According to HSE06 hybrid DFT, Hf3S3Se2Te (#156) (remark: doubtful: it includes the strain energy of another functional's geometry) has an E_f of -1.53 eV per atom.
According to rVV10, Sn4S6TeSe (P1) has an E_f of -0.39 eV per atom.
At the DFT (PBEsol) level, WTi2Al (P42/mmc) shows an E_f of -0.15 eV per atom.
According to DFT-LDA, CaZn3SeTeS2 (#25) has an E_f of -0.94 eV per atom.
At the MACE-MPA-0+D3(BJ) (machine-learned potential) level, SnPb5SiO8 (#44) shows an E_f of -1.67 eV per atom.
According to DFT (PBEsol), MgCd6Se5Te2 (R3m) has an E_f of -0.57 eV per atom.
According to optB88-vdW, YAu2As2 (P-3m1) has an E_f of -0.53 eV per atom.
At the DFT (PBEsol) level, Cd5S2Se2Te (R3m) shows an E_f of -0.45 eV per atom.